DFT results

Task: estimate the PBEsol result for Rb₂Ga₂As₂O in C2/m.
Answer: theoretical Eg (direct) 1.072 eV

Q: What does HSE06+D3 give for W2MoSe4Te2 in P3m1 (+0.75% biaxial strain in the (0001) plane)?
A: The theoretical Eg (direct) is 1.284 eV, the harmonic average of the effective mass of holes over crystal directions is 0.806 m_e, the E_strain is 1.577 meV atom⁻¹ and the mean biaxial stress (tension positive) is 1.576 GPa.

Q: What does r2SCAN give for Ag₂HgSiSe₃Te in Cm?
A: The theoretical Eg (direct) is 0.335 eV.

Q: What does LDA give for RbLiHgTe₂ in I4̄m2 (in the CsLiHgTe₂ lattice)?
A: The theoretical Eg (direct) is 0.555 eV.

Task: estimate the rVV10 result for C₆H₄BrNO in P2₁.
Answer: theoretical Eg (direct) 0.613 eV

Q: What does HSE12 give for CsRbK₄I₆ in C2/m?
A: The theoretical Eg (direct) is 5.119 eV.

Q: What does LAK give for carbon dioxide (CO₂) in P4₂/mnm (at 4 gigapascals)?
A: The theoretical Eg (direct) is 7.860 eV.

Q: What does B1WC give for KSe3 in C2?
A: The theoretical Eg (direct) is 2.297 eV.

Q: What does HSE06 give for AgAlSiSe₄ in I4̄?
A: The theoretical Eg (direct) is 3.236 eV and the harmonic average of the effective mass of holes over crystal directions is 0.864 m_e.

Task: estimate the MS0 result for AlGaPbBr₆ in R3 (+1% strain applied along the [112̄0] axis).
Answer: theoretical Eg (direct) 3.251 eV

Task: estimate the DD-PBE0 result for C₅H₃At₂N in Fmm2 (in the C₅H₃I₂N lattice).
Answer: theoretical Eg (direct) 4.502 eV

Task: estimate the HLE17 result for Na2AuBi3ZrS8 in C2/m.
Answer: theoretical Eg (direct) 1.553 eV

Task: estimate the SCAN+rVV10 result for YNbSe₄ in I4₁/a.
Answer: theoretical Eg (direct) 0.693 eV

Q: What does HSE06+D3(BJ) give for CN₆O in Pnma (at 2 gigapascals)?
A: The theoretical Eg (direct) is 4.699 eV and the 50th-percentile optical transition energy is 7.760 eV.

Q: What does HSE06+D3 give for hafnium triselenide (HfSe₃) in P2₁/m (+1% strain applied along the [100] axis)?
A: The theoretical Eg (direct) is 1.356 eV, the E_strain is 0.672 meV atom⁻¹ and the uniaxial normal stress (compression negative) is 0.967 GPa.

Task: estimate the GLLB-SC result for BeCdHgSe₃ in P3m1.
Answer: theoretical Eg (direct) 1.028 eV

Q: What does SCAN+rVV10 give for AuCuO in P2₁/m (+0.5% biaxial strain parallel to (100))?
A: The theoretical Eg (direct) is 0.444 eV.

Q: What does HSE06 give for CsKNa₂Mg₄As₄ in I4mm?
A: The theoretical Eg (direct) is 1.510 eV.

Task: estimate the HSE06 result for Cu₂HgSnSTe₃ in Cm (+2% strain applied along the [010] axis) (remark: doubtful).
Answer: theoretical Eg (direct) 0.387 eV

Q: What does PBEsol+D3(BJ) give for C6H8O4 in P1 (at 4 GPa) (remark: doubtful: the cell's symmetry or starting geometry may have kept it from a lower structure)?
A: The theoretical Eg (direct) is 3.153 eV.

Task: estimate the HSE06 result for CsHg₂GaTe₄ in I222.
Answer: theoretical Eg (direct) 2.042 eV and harmonic average of the effective mass of holes over crystal directions 0.942 m_e

Task: estimate the HSE06+D3(BJ) result for VS2H in R3m (on the lattice of TaS2H).
Answer: theoretical Eg (direct) 1.628 eV and harmonic average of the effective mass of holes over crystal directions 3.463 m_e

Q: What does HSE06 give for Pb₂Hg₃S₄Se in R3m?
A: The theoretical Eg (direct) is 0.561 eV.

Q: What does r2SCAN give for GeSi₅ in P3̄m1 (+2% strain applied along the [0001] axis)?
A: The theoretical Eg (direct) is 1.452 eV.